Calculations on tetragonal GeO₄Ti [P4̄m2] with PBEsol (remark: doubtful: it includes the strain energy of another functional's geometry) yield a formation energy of -2.3 eV/atom.

With GFN1-xTB (tight binding), we obtain for trigonal ordered NbWS₀.₅Se₃.₅ [P3m1] (P = 4 GPa) a volume of 17 Å³/atom.

Calculations on tetragonal AsBaNiO₆Sr [P4/nmm] with PBE+U yield a calculated band gap of 0.0 eV.

Calculations on orthorhombic ordered ZnGa₀.₅Al₁.₅ [Pmmm] (P = 3 GPa) with PBE yield a volume of 18 Å³/atom.

Calculations on CsNaNb2O6 [P4/mmm] with TPSS yield a calculated smallest direct gap of 1.628 eV.

With PBE0@PBE, we obtain for MgCdZn2O4 [Amm2] (-1% uniaxial strain along [100]) a calculated smallest direct gap of 2.955 eV.

Calculations on CoSe [Cmcm] (-1% biaxial strain in the (001) plane) with RPBE yield a density of states within about 0.4 eV of the Fermi level of 0.875 states/eV per atom and a largest spin moment on one atom of 0.773 μB.

Calculations on a 2D form of Sb₂SnTe₄ (biaxially strained in plane by -0.8%) with r2SCAN yield an ionization energy of 4.9 eV.

Calculations on cubic AgBePt₂ [Fm3̄m] with PBEsol yield a formation energy of -0.1 eV/atom.

With PET-OMat-S (machine-learned potential), we obtain for tetragonal thallium gallium telluride [P4/mmm] a formation energy of -0.1 eV/atom.

With PET-OMat-S (machine-learned potential), we obtain for orthorhombic ordered Ge₀.₅Si₀.₅O₂ [Cmmm] (uniaxially strained by +1% along [001]) an energy relative to the unstrained cell of 1.286 meV/atom and a uniaxial stress, positive in tension of 4.542 GPa.

Calculations on orthorhombic HfO₈V₂W [Cmmm] (without spin polarization) with LDA yield a calculated band gap of 0.0 eV.

Calculations on wurtzite ZnO [P63mc] (+2% uniaxial strain along [0001]) with Tersoff (force field) yield an energy relative to the unstrained cell of 2.211 meV/atom and a uniaxial stress, positive in tension of 3.089 GPa.

With PBEsol, we obtain for orthorhombic Co₃Fe₃Mn₂ [Pmm2] (+3.6% strain along [100], no Poisson relaxation) (remark: doubtful) a density of states within about 0.2 eV of the Fermi level of 1.253 states/eV per atom, a spin polarisation near the Fermi level of 11.34 %, a largest spin moment on one atom of 1.957 μB, an energy relative to the unstrained cell of 16.16 meV/atom and a uniaxial stress, positive in tension of 13.72 GPa.

Calculations on trigonal N₂PbSi [P3m1] (ε_biax = +0.5% in the (0001) plane) with PBE+D3(BJ) yield a lattice constant a of 3.134 Å, a lattice constant c of 7.115 Å, a density of 7.224 g/cm³, a mean distance to the nearest neighbour of 1.889 Å, a shortest distance from Pb to its first shell of neighbours of 2.247 Å and a longest distance from Pb to its first shell of neighbours of 2.247 Å.

Calculations on Ga2PAs [P3m1] (P3m1 order with 33% unlike pairs) with GFN1-xTB (tight binding) yield a volume of 23 Å³/atom.